Simulation summary

[PBEsol] AlIn₃P₂AsSb (P1, No. 1), +2% uniaxial deformation along [010]: energy relative to the unstrained cell = 1.849 meV/atom, uniaxial stress, positive in tension = 1.135 GPa
[PBEsol] B2AsSb (R3m), -1.5% uniaxial strain along [1-100]: energy relative to the unstrained cell = 2.743 meV/atom, uniaxial stress, positive in tension = -3.698 GPa
[r2SCAN] Zr₂Ag₃ (P4/nmm, No. 129), (100)-plane biaxial strain: +2% (remark: doubtful): energy relative to the unstrained cell = 3.510 meV/atom
[r2SCAN+SOC] InGa₂AlSb₄ (I4̄, No. 82), +2% uniaxial deformation along [110]: energy relative to the unstrained cell = 2.909 meV/atom, uniaxial stress, positive in tension = 1.514 GPa
[EAM (force field)] Fe₇Al₂ (P3̄m1, No. 164), +3.6% biaxial strain in (0001), no Poisson relaxation: energy relative to the unstrained cell = 33.42 meV/atom, mean in-plane stress, positive in tension = 10.84 GPa
[SOGGA11] zincblende indium nitride, +2% uniaxial deformation along [110]: energy relative to the unstrained cell = 2.112 meV/atom, uniaxial stress, positive in tension = 2.162 GPa
[PBEsol] Te₂SeSO₈ (Cm, No. 8), (010)-plane biaxial strain: +2%: energy relative to the unstrained cell = 1.953 meV/atom, mean in-plane stress, positive in tension = 0.969 GPa
[r2SCAN+D3(BJ)] In4Al2P3Sb3 (P3m1), +0.8% uniaxial strain along [11-20]: energy relative to the unstrained cell = 0.310 meV/atom, uniaxial stress, positive in tension = 0.554 GPa
[r2SCAN+D3(BJ)] alpha-germanium nitride, +2.4% uniaxial deformation along [112̄0]: energy relative to the unstrained cell = 5.638 meV/atom, uniaxial stress, positive in tension = 6.158 GPa
[MACE-MPA-0 (machine-learned potential)] SrCaZrPbO6 (R3), +1.6% uniaxial strain along [1-100]: energy relative to the unstrained cell = 1.790 meV/atom, uniaxial stress, positive in tension = 2.465 GPa
[PBEsol+D3(BJ)] Ga₂AlAs₃ (I4̄m2, No. 119), (001)-plane biaxial strain: +1%: energy relative to the unstrained cell = 1.556 meV/atom, mean in-plane stress, positive in tension = 1.095 GPa
[GFN1-xTB (tight binding)] wurtzite gallium arsenide (P6₃mc, No. 186), (112̄0)-plane biaxial strain: -0.5%: energy relative to the unstrained cell = 0.418 meV/atom, mean in-plane stress, positive in tension = -0.566 GPa
[PBEsol] SnSiO₄ (I4̄, No. 82), +4.5% biaxial strain in (001), no Poisson relaxation: energy relative to the unstrained cell = 7.331 meV/atom, mean in-plane stress, positive in tension = 1.708 GPa
[PET-OMAD-S (machine-learned potential)] 2H-barium nickelate (P6₃/mmc, No. 194), (0001)-plane biaxial strain: +3%: energy relative to the unstrained cell = 14.54 meV/atom, mean in-plane stress, positive in tension = 5.516 GPa
[BKS (force field)] β-cristobalite SiO2 (I-42d), +1.2% shear strain between [110] and [001] (remark: doubtful: this method may have relaxed the cell to another structure than the given one): energy relative to the unstrained cell = 0.581 meV/atom, shear stress = 0.905 GPa
[r2SCAN+SOC] antiperovskite Ca₃SnO (Pm3̄m, No. 221), -3% uniaxial deformation along [111]: energy relative to the unstrained cell = 8.076 meV/atom, uniaxial stress, positive in tension = -4.005 GPa
[PBEsol+D3(BJ)] chalcopyrite ZnGeAs2 (I-42d), -2% uniaxial strain along [100]: energy relative to the unstrained cell = 1.993 meV/atom, uniaxial stress, positive in tension = -1.415 GPa
[r2SCAN] Ga5AlP2As4 (R3), +3.6% uniaxial strain along [1-100], other dimensions held: energy relative to the unstrained cell = 12.40 meV/atom, uniaxial stress, positive in tension = 4.860 GPa
[PBEsol] MgGaAlSeSTe2 (P1), +1% biaxial strain in the (010) plane: energy relative to the unstrained cell = 1.057 meV/atom, mean in-plane stress, positive in tension = 0.610 GPa
[PET-OMat-S (machine-learned potential)] A15 V₃Ir (Pm3̄n, No. 223), shear strain of +0.75% between the [001] and [110] directions: energy relative to the unstrained cell = 0.217 meV/atom, shear stress = 0.708 GPa
[WC] elpasolite K₂LiAlH₆, +1.6% biaxial strain in (001), no Poisson relaxation: energy relative to the unstrained cell = 1.103 meV/atom, mean in-plane stress, positive in tension = 1.127 GPa
[r2SCAN] ScBiO3 (Cc), +1.5% biaxial strain in the (100) plane: energy relative to the unstrained cell = 3.653 meV/atom, mean in-plane stress, positive in tension = 2.770 GPa
[rigid-ion Morse (force field)] ringwoodite (magnesium orthosilicate), (001)-plane biaxial strain: -2.4%: energy relative to the unstrained cell = 12.17 meV/atom, mean in-plane stress, positive in tension = -8.808 GPa
[optPBE-vdW] ZrGeO4 (I41/amd), -0.5% biaxial strain in the (001) plane: energy relative to the unstrained cell = 0.739 meV/atom, mean in-plane stress, positive in tension = -1.643 GPa